Simulation summary

Compound; Symmetry; Functional; Result
Rb4Au2O; C2/m; GGA-PBEsol; "shear modulus (Hill average) 8.42 GPa; Young's modulus (Hill average) 21.32 GPa; Poisson's ratio (Hill average) 0.267; longitudinal speed of sound in a polycrystal 2.175 km/s; transverse speed of sound in a polycrystal 1.227 km/s"
V₃Cr₂W₃; Fmmm; MACE-MPA-0 (machine-learned potential); "shear modulus (Hill average) 98.26 GPa; Young's modulus (Hill average) 265.1 GPa; highest zone-centre vibration of the computed cell 300.9 cm⁻¹; energy of mixing from V3W5 and V3Cr5 in the Im-3m structure 53.10 meV/atom; Poisson's ratio (Hill average) 0.349; longitudinal speed of sound in a polycrystal 5.990 km/s"
Zr₄CoAg; P4/mcc; GGA-PBEsol; "shear modulus (Hill average) 19.03 GPa; Young's modulus (Hill average) 54.19 GPa; elastic constant C11 155.1 GPa; elastic constant C12 121.5 GPa; elastic constant C13 85.34 GPa; elastic constant C33 170.6 GPa"
Sr₂AgGa; P4/mmm; PET-OMat-S (machine-learned potential); "shear modulus (Hill average) 19.12 GPa; Young's modulus (Hill average) 47.01 GPa; elastic constant C11 48.18 GPa; elastic constant C12 18.53 GPa; elastic constant C13 18.50 GPa; elastic constant C33 53.43 GPa"
Ga2AlN2P; P63mc; PET-MAD-S 1.6 (machine-learned potential); "shear modulus (Hill average) 74.08 GPa; Young's modulus (Hill average) 189.4 GPa; elastic constant C11 228.2 GPa; elastic constant C12 89.04 GPa; elastic constant C13 87.94 GPa; elastic constant C33 305.1 GPa"
Zr₃Rh₂PdAl₃; P-62m; MACE-MPA-0 (machine-learned potential); "shear modulus (Hill average) 37.48 GPa; Young's modulus (Hill average) 103.6 GPa; elastic constant C11 202.7 GPa; elastic constant C12 105.0 GPa; elastic constant C13 140.1 GPa; elastic constant C33 147.4 GPa"
BiInSb₂Te₆; Pm; SevenNet-0+D3(BJ) (machine-learned potential); "shear modulus (Hill average) 11.28 GPa; Young's modulus (Hill average) 30.97 GPa; Poisson's ratio (Hill average) 0.373"
BaS; F-43m; BEEF-vdW; "shear modulus (Hill average) 4.04 GPa; Young's modulus (Hill average) 11.55 GPa; elastic constant C11 28.87 GPa; elastic constant C12 25.71 GPa; elastic constant C44 7.44 GPa; Poisson's ratio (Hill average) 0.428"
Co₂Ni₄CuPt₃; C2; EAM (force field); "shear modulus (Hill average) 58.70 GPa; Young's modulus (Hill average) 160.1 GPa; highest zone-centre vibration of the computed cell 279.3 cm⁻¹; energy of mixing from CoNi2Cu2 and CoNi2Pt2 in the Imm2 structure -21.60 meV/atom; Poisson's ratio (Hill average) 0.364; longitudinal speed of sound in a polycrystal 4.420 km/s"
Hf₄ZrC₂N₃; C2/m; PET-OMAD-S (machine-learned potential); "shear modulus (Hill average) 161.2 GPa; Young's modulus (Hill average) 395.7 GPa; Poisson's ratio (Hill average) 0.228; longitudinal speed of sound in a polycrystal 6.108 km/s; transverse speed of sound in a polycrystal 3.628 km/s; elastic Debye temperature 525.1 K"
Rh₃S₈; R-3; PET-MAD-S 1.6 (machine-learned potential); "shear modulus (Hill average) 56.92 GPa; Young's modulus (Hill average) 142.5 GPa; elastic constant C11 167.8 GPa; elastic constant C12 54.01 GPa; elastic constant C13 67.24 GPa; elastic constant C33 149.4 GPa"
Y₆MgZn₃Ga₂; Cm; SevenNet-l3i5 (machine-learned potential); "shear modulus (Hill average) 20.97 GPa; Young's modulus (Hill average) 56.37 GPa; highest zone-centre vibration of the computed cell 204.9 cm⁻¹; energy of mixing from Y3Zn2Ga and Y3Mg2Ga in the P-3m1 structure -3.286 meV/atom; Poisson's ratio (Hill average) 0.344; longitudinal speed of sound in a polycrystal 4.099 km/s"